Formula; Space group; Case; Theory; Remark; Result
alpha-quartz silica; P3₂21; complex formed by interstitial K and a Ga atom occupying a Si lattice site, charge +1, spin 1/2, about C1 symmetry, nucleus: Si with 4 O at 1.59 to 1.63 Å, 3.89 Å from the atom with the most spin; DD-PBE0 on HSE06 geometries; HSE06, which gave the structure, may spread the hole too far; Voronoi spin population of the atom 0.001 electrons
monoclinic hafnia; -; complex formed by an O interstitial and a Zr atom occupying a Hf lattice site, charge -1, spin 1/2, about C1 symmetry, nucleus: Hf with 8 O at 2.05 to 2.32 Å, 2.18 Å from the atom with the most spin; hybrid DFT (HSE06); this charge is never the stable one; "Voronoi spin population of the atom -0.013 electrons; integrated s spin density inside the atomic PAW sphere -0.001 electrons; atomic p spin population ρp (PAW sphere) -0.001 electrons; Nd↑ − Nd↓ in the atom's PAW sphere -0.012 electrons"
bixbyite indium(III) oxide; Ia3̄; complex formed by a Zn atom occupying an In lattice site and a Si atom occupying an In lattice site, charge +1, spin 1/2, on the In site with 6 O at a mean 2.19 Å and the In site with 6 O at a mean 2.19 Å, about C1 symmetry, nucleus: Si with 4 O at 1.65 to 1.68 Å, part of the defect, 2.63 Å from the atom with the most spin; hybrid DFT (HSE06); a lower, rearranged state exists; "Voronoi spin population of the atom -0.010 electrons; integrated s spin density inside the atomic PAW sphere -0.002 electrons; atomic p spin population ρp (PAW sphere) -0.005 electrons; Nd↑ − Nd↓ in the atom's PAW sphere -0.001 electrons"
zinc-blende SiGe; F-43m; Ag on Si's site, an ordered alloy, charge -2, spin 1/2, about C1 symmetry, nucleus: Ge with 4 Si at 2.40 to 2.41 Å, 3.89 Å from the atom with the most spin; r²SCAN on HSE06 geometries; -; Voronoi spin population of the atom 0.030 electrons
diamond-cubic germanium; Fd3̄m; complex formed by N at a substitutional site and C at a substitutional site, at the measured lattice, charge -2, spin 1/2, about C1 symmetry, nucleus: Ge with 4 Ge at 2.46 to 2.52 Å, 5.59 Å from the atom with the most spin; hybrid DFT (HSE06); probably depends on the cell's size; "Voronoi spin population of the atom 0.028 electrons; integrated s spin density inside the atomic PAW sphere 0.004 electrons; atomic p spin population ρp (PAW sphere) 0.014 electrons"
rutile tin dioxide; P4₂/mnm; complex formed by a Ga atom occupying a Sn lattice site and a Ga atom occupying a Sn lattice site, charge -1, spin 1/2, about Cs symmetry, nucleus: Sn with 6 O at 2.05 to 2.09 Å, 3.76 Å from the atom with the most spin; r²SCAN on HSE06 geometries; -; Voronoi spin population of the atom -0.001 electrons
beta-gallium(III) oxide; C2/m; complex formed by a S atom occupying an O lattice site and a Mg atom occupying a Ga lattice site, charge 0, spin 1/2, on the O site with 3 Ga at a mean 1.91 Å and the Ga site with 6 O at a mean 2.00 Å, about C1 symmetry, nucleus: O with 3 Ga at 1.86 to 2.03 Å and 1 Mg at 2.14 Å, 2.98 Å from the atom with the most spin; r²SCAN on HSE06 geometries; this charge is never the stable one; Voronoi spin population of the atom 0.021 electrons
zinc-blende GaAs; F-43m; As on Ga's site next to Ga on As's site, charge -1, spin 1/2, about C3v symmetry, nucleus: Ga with 4 As at 2.44 to 2.46 Å, 2.46 Å from the atom with the most spin, mean of 6 alike; hybrid DFT (HSE06); this charge is never the stable one; "Voronoi spin population of the atom 0.017 electrons; integrated s spin density inside the atomic PAW sphere 0.002 electrons; atomic p spin population ρp (PAW sphere) 0.003 electrons; Nd↑ − Nd↓ in the atom's PAW sphere 0.004 electrons"
hexagonal lanthana; -; Cr atom occupying a La lattice site, charge -2, spin 5/2, about C1 symmetry, nucleus: La with 7 O at 2.35 to 2.95 Å, 3.37 Å from the atom with the most spin, mean of 2 alike; DD-PBE0 on HSE06 geometries; "this charge is never the stable one; the ground state is unsure"; Voronoi spin population of the atom 0.022 electrons
rutile (titanium dioxide); -; Mn atom occupying a Ti lattice site, charge -2, spin 5/2, about D2h symmetry, nucleus: Mn with 6 O at 2.07 to 2.11 Å, part of the defect and with the most spin; DD-PBE0 on HSE06 geometries; -; Voronoi spin population of the atom 4.416 electrons
hafnium silicate; I4₁/amd; complex formed by an Y atom occupying a Hf lattice site and an Al atom occupying a Si lattice site, charge -1, spin 1/2, about Cs symmetry, nucleus: Hf with 8 O at 2.02 to 2.30 Å, 4.47 Å from the atom with the most spin; DD-PBE0 on HSE06 geometries; -; Voronoi spin population of the atom -0.001 electrons
4H-silicon carbide; P6₃mc; complex formed by a Sc atom occupying a Si lattice site and a P atom occupying a C lattice site, 4H polytype, charge +1, spin 1/2, on the quasi-cubic site of C and the quasi-cubic site of Si, about Cs symmetry, nucleus: Sc with 4 C at 2.07 to 2.37 Å and 1 P at 2.43 Å, part of the defect, 2.14 Å from the atom with the most spin; PBEsol on HSE06 geometries; -; Voronoi spin population of the atom 0.083 electrons
carbon; Fd3̄m; Os at a substitutional site, charge +1, spin 1/2, about D2d symmetry, nucleus: C with 4 C at 1.51 to 1.56 Å, 2.59 Å from the atom with the most spin, mean of 8 alike; r²SCAN on HSE06 geometries; another electronic state than HSE06's; Voronoi spin population of the atom 0.024 electrons
HZO; Pc; Rh atom occupying a Hf lattice site, polar orthorhombic phase, Hf and Zr in alternate (001) planes, charge +1, spin 1, about C1 symmetry, nucleus: Hf with 7 O at 2.02 to 2.40 Å, 3.43 Å from the atom with the most spin; DD-PBE0 on HSE06 geometries; -; Voronoi spin population of the atom 0.001 electrons
diamond cubic silicon; -; complex formed by interstitial Cr and Au at a substitutional site, charge +1, spin 1, about C3v symmetry, nucleus: Au with 4 Si at 2.36 to 2.49 Å and 1 Cr at 2.59 Å, part of the defect, 2.59 Å from the atom with the most spin; r²SCAN on HSE06 geometries; may be spin-contaminated; Voronoi spin population of the atom -0.273 electrons
monoclinic zirconium dioxide; -; complex formed by a Si atom occupying a Zr lattice site and a Cl atom occupying an O lattice site, charge 0, spin 1/2, on the O site with 3 Zr at a mean 2.09 Å, about C1 symmetry, nucleus: Si with 5 O at 1.72 to 1.86 Å and 1 Cl at 2.35 Å, part of the defect, 4.67 Å from the atom with the most spin; PBEsol on HSE06 geometries; this charge is never the stable one; Voronoi spin population of the atom 0.000 electrons
IGZO; P2/m; Co atom occupying a Ga lattice site, Ga and Zn ordered in rows, charge -1, spin 3/2, about Cs symmetry, nucleus: Zn with 4 O at 1.94 to 2.01 Å, 3.31 Å from the atom with the most spin, mean of 2 alike; hybrid DFT (HSE06); -; "Voronoi spin population of the atom 0.003 electrons; integrated s spin density inside the atomic PAW sphere 0.001 electrons; atomic p spin population ρp (PAW sphere) 0.001 electrons; Nd↑ − Nd↓ in the atom's PAW sphere 0.001 electrons"
beta-silicon nitride; P6₃/m; complex formed by a Ti atom occupying a Si lattice site and a P atom occupying a Si lattice site, charge 0, spin 1/2, about C1 symmetry, nucleus: Si with 4 N at 1.73 to 1.74 Å, 4.59 Å from the atom with the most spin; r²SCAN on HSE06 geometries; -; Voronoi spin population of the atom 0.005 electrons
ZrSiO4; I41/amd; Al on Si's site, charge 0, spin 1/2, about Cs symmetry, nucleus: Si with 4 O at 1.62 to 1.63 Å, 3.3 Å from the atom with the most spin; r²SCAN on HSE06 geometries; a lower, rearranged state exists; Voronoi spin population of the atom -0.001 electrons
bixbyite yttria; -; Mn atom occupying an Y lattice site, charge +1, spin 3/2, on the Y site with 6 O at a mean 2.28 Å, about S6 symmetry, nucleus: Y with 6 O at 2.24 to 2.37 Å, 3.44 Å from the atom with the most spin, mean of 6 alike; DD-PBE0 on HSE06 geometries; -; Voronoi spin population of the atom 0.002 electrons